DFT results

Formula & Space group & observed & Theory & Result \\
\hline
magnesium orthotitanate & #122 & Mg2TiO4 (cubic, Fd-3m): refractive index 1.959 (at 589 nm) & GGA-PBEsol & lowest q = 0 optical phonon frequency ν_opt (minus sign if imaginary) 121.3 cm^-1; one-third of the trace of the high-frequency dielectric tensor 3.291; static refractive index n(0) averaged over directions 1.814; extraordinary minus ordinary refractive index -0.026 \\
LuMnAl & #74 & - & MACE-MPA-0 (machine-learned potential) & lowest q = 0 optical phonon frequency ν_opt (minus sign if imaginary) 68.82 cm^-1 \\
TiMoAuAl5 & #25 & - & GGA-PBEsol & lowest q = 0 optical phonon frequency ν_opt (minus sign if imaginary) 89.18 cm^-1 \\
Ir7Pd2 & #189 & - & PET-OMat-S (machine-learned potential) & lowest q = 0 optical phonon frequency ν_opt (minus sign if imaginary) 70.12 cm^-1 \\